Q: What does LAK on r2SCAN geometries give for a Ga atom (bonded to 4 O; 3.47 Å from the defect) at an O vacancy (charge +2; the missing O was bonded to 2 Ga; nearest metals Ga at 2.4 Å, Ga at 2.7 Å, Ga at 3.0 Å, Ga at 3.3 Å and Ga at 3.5 Å) in amorphous Ga2O3 (a-Ga2O3) (remark: such values missed their lab check; a learned potential made the glass)?
A: The quadrupole coupling C_Q of ⁷¹Ga is -12.7 MHz.

Q: What does r2SCAN give for an H atom (neighbours Zn at 1.80 Å (which has 4 O), In at 2.29 Å (5 O), In at 2.41 Å (4 O); nearest O at 2.33 and 2.47 Å) with the most spin in its sphere at an O vacancy holding two H (charge +1; as two H on metals; the missing O was bonded to 3 In and 1 Zn; nearest metals In at 2.2 Å, In at 2.2 Å, In at 2.5 Å, Zn at 2.6 Å and In at 3.3 Å) in non-crystalline In-Zn oxide of metal composition In:Zn = 2:1 (remark: a learned potential made the glass; the structure isn't a minimum in HSE06; this form is never the stable one in HSE06)?
A: The net s spin on the atom (in its PAW sphere) is 0.206 electrons.

Q: What does HSE06 give for an O vacancy holding one H (charge 0; as H on metal; the missing O was bonded to 4 In; nearest metals In at 1.9 Å, In at 2.0 Å, In at 2.4 Å, In at 3.8 Å and In at 3.8 Å) in non-crystalline In-Ga oxide of metal composition In:Ga = 3:1 (remark: not checked against measurements; a learned potential made the glass; it may ionize in a larger cell)?
A: The energy relative to the mean of the two neighbouring charge states (positive if this form is never stable) is 1.03 eV.

Q: What does TASK on r2SCAN geometries give for InAs:Se (F-43m, N_Se = 6.6×10²⁰ cm⁻³, 3.7% of As sites) (periodic array of neutral dopants, at the undoped r2SCAN+rVV10 lattice, no spin-orbit coupling) (remark: not checked against measurements)?
A: The dopant scattering potential for electrons (rms matrix element times cell volume, between states 0.60 Å⁻¹ apart and 1.21 eV from the band edge) is 82 eV Å³.

Task: estimate the PBEsol result for the structure with 4 atomic layers of bcc tantalum (110) sandwiched between fcc rhodium (111) leads (listed from the bottom up, matched at 11:9:11 surface cells, strained by up to 0.4%, each crystal's close-packed rows turned from the last one's by 5° then 5°, the two leads aligned) (remark: the same calculation in r2SCAN missed its lab check; an idealized interface).
Answer: work of adhesion (between the Ta and the upper Rh) 5.74 J/m²

Task: estimate the RPBE//rev-vdW-DF2 result for an adlayer of MeCp on Rh(211) (1.78 nm² cell) (remark: not checked against measurements; a forced packing, past saturation).
Answer: mean formation energy per adsorbate (3.9 per nm², against CH4(g) and H2(g)) 7.64 eV and mean formation energy per adsorbate (4.5 per nm², against CH4(g) and H2(g)) 7.94 eV

Q: What does harmonic transition-state theory on rev-vdW-DF2 give for the loss of one H atom from adsorbed W(C2H5)F5 to the W(110) surface, leaving W(C2H4)F5* and H* (remark: this method missed its lab check on barriers; a bond is so stretched that an adsorbate may be little more than its pieces; only an estimate, as no saddle converged; a reactant or product has no intact minimum)?
A: The log10 of the backward rate constant in s⁻¹ (300 °C, per site at unit coverages) is 1.5.

Q: What does RPBE//rev-vdW-DF2 give for the surface reaction AlH(N(CH3)3)(ads) → AlH(ads) + N(CH3)3(ads) on Al3Ti(110) with Al termination?
A: The activation barrier from the adsorbed reactant is 0.37 eV.

Q: What does rev-vdW-DF2 give for the reaction Ru(acac)2(CO)2* → Ru(CH3C(O)CHC(CH2)O)(acac)(CO)2* + H* on Ru(0001) precovered with 15.7 Si per nm² (1.59 nm² cell, acac: acetylacetonate) (remark: the search may have missed a lower arrangement of the layer; the barrier may be too low, as DFT didn't follow the whole path)?
A: The C-H distance in the transition state (breaking bond) is 1.68 Å, the magnitude of the transition state's imaginary frequency (rigid slab) is 353 cm-1, the net Bader charge on the adsorbate in the transition state is -1.01 e and the zero-point correction to the forward barrier is -0.17 eV.

Task: estimate the r2SCAN result for HfO2 in the tetragonal P42/nmc structure with Ca replacing 3.12% of the cations, charge-balanced by vacancies on 1.56% of the O sites (clamped to the polar phase's (111) plane at +3% biaxial strain, in its own lowest orientation, one quasi-random Hf31CaO63 cell) (remark: not checked against measurements; the tetragonal cell is distorted, and is tetragonal only on average).
Answer: shortest edge of the pseudocubic cell 5.112 Å, middle edge of the pseudocubic cell 5.150 Å and longest edge of the pseudocubic cell 5.208 Å

Task: estimate the PBEsol ΔSCF on r2SCAN+rVV10 geometries result for a Zn atom (in C6H18HfN3OZn; bonded to O and N, and to 2 O of the surface) of the adsorbed product of the step Zn-O-H* + Hf(NMe2)4 → Zn-O-Hf(NMe2)3* + HNMe2 (earlier: ZnMe2 binds at O-H and loses Me as CH4, then H2O replaces the grafted group's Me with OH, releasing CH4) on α-cristobalite SiO2(101) slab with single (Q3) silanols at a coverage of 4.9 nm⁻² (coverage 0.61 per nm²) (remark: not checked against measurements; the product may have lower forms).
Answer: core-level Zn 2p3/2 binding-energy shift (relative to Zn bonded to 2 C in gaseous ZnMe2) -1.32 eV

Q: What does ωB97M-V//r2SCAN+rVV10 give for the reaction O-H* + HfCp(NMe2)3 → O-Hf(C5H5)(NMe2)2* + HNMe2 (HfCp(NMe2)3 = (cyclopentadienyl)tris(dimethylamido)hafnium) at a full inhibitor layer of pivalic acid (bound by tBuCOOH + OH* → C5H9O2* + H2O; 3.3 per nm²) on a-HfO2 with an OH site density of 6.7 sites/nm² (1.19 nm² cell) (remark: not checked against measurements; a surface atom is drawn up, over an unknown barrier; an unconfirmed saddle; one patch of a glass that a learned potential made)?
A: The transition-state energy (relative to the separated reactants) is 2.07 eV, the activation barrier (from the adsorbed state) is 2.84 eV and the shift of the transition-state energy by the inhibitor (inhibited less uninhibited surface, each at its best site) is 3.88 eV.